Hᵢ⁰ in GaP (supercell of 32 atoms) was studied in AM05 (remark: doubtful: the moment doesn't fit the electron count, so bands are partly filled on this k-mesh), where its net μ_spin per cell equals 0.851 μB and its highest spin moment of any atom equals 0.127 μB. V_{Si}⁰ in SnSi₄C₅ (I4̄) (supercell of 30 atoms) was studied in mBJ, where its net μ_spin per cell equals 2 μB and its highest spin moment of any atom equals 0.412 μB. Within PBE+D3(BJ), a neutral Mo vacancy (site 2 of 2) in WMo3Se8 (P-6m2) (36-atom cell) (remark: doubtful: the moment doesn't fit the electron count, so bands are partly filled on this k-mesh) is found to have a net μ_spin per cell of 0.734 μB and a highest spin moment of any atom of 0.113 μB. P_{S} in NaCrS₂ (R3̄m) (biaxial ε_∥ = -3% on (0001), doping level 1/14) was studied in WC, where its net μ_spin per cell equals 20 μB and its highest spin moment of any atom equals 2.956 μB. Within PBEsol+D3(BJ), Al substituting for Ge (site 2 of 2) in Ge3SiO8 (C2) (1 in 6) is found to have a net μ_spin per cell of 1 μB and a highest spin moment of any atom of 0.161 μB. Within DFT (PBE), N substituting for O (site 2 of 3) in Ta2O5 (Cmmm) (3.33% N) is found to have a net μ_spin per cell of 1 μB and a highest spin moment of any atom of 0.510 μB. Within DFT (PBEsol), Bi_{S} in rocksalt CdS (1 out of 16) (remark: doubtful: the moment doesn't fit the electron count, so bands are partly filled on this k-mesh) is found to have a net μ_spin per cell of 0.776 μB and a highest spin moment of any atom of 0.090 μB. O_{N} (site 1 of 8) in GeSi₅N₈ (Pm) (12.5% O doping) was studied in PBE+D3(BJ), where its net μ_spin per cell equals 1 μB and its highest spin moment of any atom equals 0.193 μB. Within DFT (PBE), Hf_{Nb} in K₂TaNbO₆ (R3m) (1 out of 4) (remark: doubtful) is found to have a net μ_spin per cell of 0.314 μB and a highest spin moment of any atom of 0.024 μB. Within DFT (PBEsol), P_{O} (site 1 of 5) in In₂GeSiO₇ (Cm) (1 out of 21) is found to have a net μ_spin per cell of 1 μB and a highest spin moment of any atom of 0.293 μB. Within DFT (PBEsol), P_{O} (site 1 of 2) in HfZrGe₂O₈ (I4̄) (1 out of 16) is found to have a net μ_spin per cell of 0.999 μB and a highest spin moment of any atom of 0.128 μB. Mn_{Cr} in CuCrS₂ (R3m) (1 out of 7) was studied in DFT (r2SCAN), where its net μ_spin per cell equals 22 μB and its highest spin moment of any atom equals 3.887 μB.